{"compound": "orthorhombic Ti₂MoC₃(001) slab", "space_group": "No. 62", "system": "film 13.7 angstroms in thickness", "method": "DFT-r2SCAN", "specific surface energy [J m⁻²]": 3.3}
{"compound": "TiTa2Ru4Al", "space_group": "P4/mmm", "system": "(110) surface, 8.7 Å film", "method": "r2SCAN+SOC", "remark": "doubtful: it includes the strain energy of another functional's geometry", "specific surface energy [J m⁻²]": 2.5}
{"compound": "monoclinic Ca₄PtAu(001) slab", "space_group": "No. 15", "system": "film 5.5 angstroms in thickness", "method": "DFT-r2SCAN", "specific surface energy [J m⁻²]": 0.7}
{"compound": "cubic NiSb₂(001) slab", "space_group": "No. 205", "system": "film 12.4 angstroms in thickness", "method": "BEEF-vdW", "remark": "doubtful: it includes the strain energy of another functional's geometry", "specific surface energy [J m⁻²]": 0.6}
{"compound": "C14 Laves phase ScTc₂(10-10) slab", "space_group": "No. 194", "system": "film 9.0 angstroms in thickness", "method": "r2SCAN+SOC", "remark": "doubtful: it includes the strain energy of another functional's geometry", "specific surface energy [J m⁻²]": 2.3}
{"compound": "rhombohedral In₅N₃P₂(11-20) slab", "space_group": "No. 160", "system": "film 5.6 angstroms in thickness", "method": "DFT-HSE06", "remark": "doubtful: it includes the strain energy of another functional's geometry", "specific surface energy [J m⁻²]": 0.8}
{"compound": "orthorhombic LaIrIn₄(001) slab", "space_group": "No. 51", "system": "film 22.3 angstroms in thickness", "method": "DFT-r2SCAN", "specific surface energy [J m⁻²]": 0.9}
{"compound": "hexagonal Mg₄PtPdGe₂(11-20) slab", "space_group": "No. 187", "system": "film 6.6 angstroms in thickness", "method": "r2SCAN+SOC", "remark": "doubtful: it includes the strain energy of another functional's geometry", "specific surface energy [J m⁻²]": 1.0}
{"compound": "cubic AuInSn(110) slab", "space_group": "No. 216", "system": "film 4.7 angstroms in thickness", "method": "PET-OMat-S (machine-learned potential)", "specific surface energy [J m⁻²]": 0.4}
{"compound": "orthorhombic ScTiNi(001) slab", "space_group": "No. 62", "system": "film 3.7 angstroms in thickness", "method": "DFT-PBEsol", "specific surface energy [J m⁻²]": 1.8}
{"compound": "TiVMo2N4", "space_group": "P-6m2", "system": "(11-20) surface, 5.6 Å film", "method": "DFT-r2SCAN", "specific surface energy [J m⁻²]": 2.7}
{"compound": "TaNiGa", "space_group": "I4mm", "system": "(100) surface, 11.4 Å film", "method": "DFT-r2SCAN", "specific surface energy [J m⁻²]": 2.6}